Calculated properties

a mean-field microkinetic model on optB88-vdW//rev-vdW-DF2 (worse than guessing on published processes) gives thermal ALD of Ni2Si on Ni-terminated δ-Ni2Si(100) (axes b < a < c) from Ni(Me-amd)2, then SiH3N(CH3)2 (doses: 10 Pa for 2 s then 100 Pa for 10 s, with 5 s purges, Me-amd: N,N'-dimethylacetamidinate) (remark: this model missed its lab check; growth from the precursor alone may be false; the precursor already loosens a ligand as it lands; the model has no sink for the precursor's carbon, so any that stays limits growth; saturation is unsure, as dense layers rebuild the surface; unlimited, CVD-like growth from an endless supply of gas, off the film's composition, with solid C favoured) a net growth per cycle (GPC) of Ni at 400 °C of 130000 atoms/nm² and a net growth per cycle (GPC) of Si at 400 °C of 160000 atoms/nm². a mean-field microkinetic model on RPBE//rev-vdW-DF2 (worse than guessing on published processes) gives thermally activated (plasma-free) ALD of NiSi2 on NiSi2(111) with Si termination, exposures in the order NiCl2, Si2Cl6, H2 (doses: 10 Pa for 2 s then 100 Pa for 10 s then 100 Pa for 10 s, with 5 s purges) (remark: this model missed its lab check; growth from the precursor alone may be false; some by-products' volatility is assumed; saturation is unsure, as dense layers rebuild the surface; no growth of NiSi2; that may be false, as this functional puts deposition too far uphill) a net growth per cycle (GPC) of Ni at 100 °C of 0.00 atoms/nm², a net growth per cycle (GPC) of Si at 100 °C of 0.00 atoms/nm², a net growth per cycle (GPC) of Ni at 300 °C of 0.00 atoms/nm² and a net growth per cycle (GPC) of Si at 300 °C of 0.00 atoms/nm².